DFT results

crystal & space group & system & method & remark & result \\
\hline
YPdHg & P-62m & on the lattice of YPdTl & r2SCAN & - & nearest-neighbor distance averaged over all atoms 2.919 Å; mean bond length between the Hg site and its 4 nearest neighbours 2.850 Å \\
Ir$_{10}$CuPd & No. 187 & using the Co$_{10}$CuPd cell parameters & PBEsol & - & nearest-neighbor distance averaged over all atoms 2.460 Å; mean bond length between the Ir site and its 12 nearest neighbours 2.493 Å \\
Co$_{4}$Pt$_{3}$Mn$_{2}$ & No. 12 & -3.6% biaxial (001) strain at constant perpendicular cell length & PBEsol & doubtful & nearest-neighbor distance averaged over all atoms 2.426 Å; minimum distance from Pt to its nearest neighbors 2.491 Å; longest center-to-vertex distance in the Pt coordination polyhedron 2.737 Å \\
BaCrMoO6 & Cm & on the lattice of CaCrMoO6 & PBEsol & - & nearest-neighbor distance averaged over all atoms 1.831 Å; mean bond length between the Ba site and its 6 nearest neighbours 2.572 Å \\